Computed values

praseodymium arsenide(110) (Fm-3m, #225), terminated by PrAs over PrAs | r2SCAN+rVV10 | electron work function 3.66 eV
Y4C5(100) (Pbam, #55), terminated by Y over C | DFT (r2SCAN) | average surface stress (f_xx + f_yy)/2 (positive in tension) -0.2 N/m
4H-silicon carbide (P63mc, #186), nitrogen at an interstitial site (N_i) | hybrid DFT (HSE06) (remark: N_i can rearrange into a lower defect; shallow levels aren't counted) | maximum stable charge 2 e | most negative thermodynamically stable charge state -1 e
IrNiO4 (Cmmm, #65) | DFT (r2SCAN) | mean atomic volume 10.2 Å^3/atom
SnGe2Si(001) (I-42d, #122), terminated by half a plane of Ge over SnSi | DFT (r2SCAN) | depth of empty surface states below the conduction band minimum 0.33 eV | average surface stress (f_xx + f_yy)/2 (positive in tension) 1.2 N/m
thallium(I) formate (Pnna, #52), copper at an interstitial site (Cu_i) | DD-RSH-CAM (remark: further charges may be stable) | trap level E_t − E_v (+2/+1) 2.27 eV | trap depth E_c − E_t (+2/+1) 3.55 eV | trap level E_t − E_v (+1/0) 4.43 eV | trap depth E_c − E_t (+1/0) 1.39 eV | trap level E_t − E_v (0/-1) 4.48 eV | trap depth E_c − E_t (0/-1) 1.34 eV
GdSnO (P4/nmm) | DFT (r2SCAN) | mean atomic volume 20.9 Å^3/atom
β-FeB (Pnma), B migration by the interstitial mechanism, path: the easiest | r2SCAN on a learned potential's paths | diffusion barrier 1.17 eV
C20H14O2 (P-1, #2), carbon-site vacancy (V_C), chemical potentials from equilibrium with the compound's decomposition products, position 2i, (x, y, z) = (0.25, 0.27, 0.47) | r2SCAN+rVV10 with HSE06 band edges | formation energy with the Fermi level at midgap 0.04 eV
InBiS3 (Pnma, #62), magnesium-for-indium substitution (Mg_In) | hybrid DFT (HSE06) | trap level E_t − E_v (+1/-1) 0.64 eV | trap depth E_c − E_t (+1/-1) 1.53 eV
Co3Fe(102) (P4/mmm, #123), terminated by Co3Fe over Co3Fe | DFT (r2SCAN) | surface energy γ 2.46 J m-2
ScAu (Pm-3m), (100) surface, ending in Sc over Au and, on the other side, ending in Au over Sc | DFT (r2SCAN) | avg. surface energy γ_s 1.59 J m-2 | mean tensile surface stress averaged over in-plane directions 0.8 N/m
CuBS2(10-1) (P21, #4), terminated by Cu over S | DFT (r2SCAN) | outward relaxation of surface Cu atoms relative to the slab center -1.09 Å
Cd3TeS2 (Fdd2), interstitial H | DD-RSH-CAM | trap level E_t − E_v (+1/-1) 1.88 eV | trap depth E_c − E_t (+1/-1) 0.21 eV
V2O(PO4) (I41/amd), (110) surface, ending in half a plane of OP over V2O4 | DFT (r2SCAN) | magnetic moment within the atomic spheres of the uppermost V atoms 1.50 μB
Pd6Si5 (P21/m, #11), neutral silicon-site vacancy (V_Si), in the silicon-rich limit, 2e position at fractional coordinates 0.06, 0.25, 0.44 | DFT (r2SCAN) | E_form 0.84 eV